Simulation summary

At the MACE-MPA-0+D3(BJ) (machine-learned potential) level, wurtzite CdSe (P63mc) (+2% uniaxial strain along [1-100]) shows an energy relative to the unstrained cell of 1.192 meV/atom and a uniaxial stress, positive in tension of 0.676 GPa.